Computed values

MgHg2SSe2 (Cmc21) by PBEsol -> min. optical phonon freq. at Γ (imag. as negative) 23.63 cm⁻¹, lattice thermal conductivity (κ_xx + κ_yy + κ_zz)/3 at 300 K 0.852 W/(m·K), isotropic average of the lattice thermal conductivity tensor at 300 K in the absence of isotopic disorder 0.856 W/(m·K)
hafnium sulfide (HfS₃) (P2₁/m), uniaxial strain ∥ [100]: +3%, transverse dimensions constant by r2SCAN+D3(BJ) -> min. optical phonon freq. at Γ (imag. as negative) 64.80 cm⁻¹
ZrMoSi4C6 (Pmm2) by PBEsol -> min. optical phonon freq. at Γ (imag. as negative) 64.04 cm⁻¹
intermetallic TiCuAl (Imma) by EAM (force field) -> min. optical phonon freq. at Γ (imag. as negative) -35.86 cm⁻¹
intermetallic MoPt₂Zn (P4/mmm) by HSE12+SOC -> min. optical phonon freq. at Γ (imag. as negative) 92.38 cm⁻¹
Mg5 S4 Te1 (R3m) by PBEsol -> min. optical phonon freq. at Γ (imag. as negative) 32.09 cm⁻¹
intermetallic NiAu₄Ag (P4/mmm), [100]–[001] shear strain: +3% by EAM (force field) -> min. optical phonon freq. at Γ (imag. as negative) 43.47 cm⁻¹
GeI2 (P3m1) by r2SCAN+rVV10 -> min. optical phonon freq. at Γ (imag. as negative) 14.80 cm⁻¹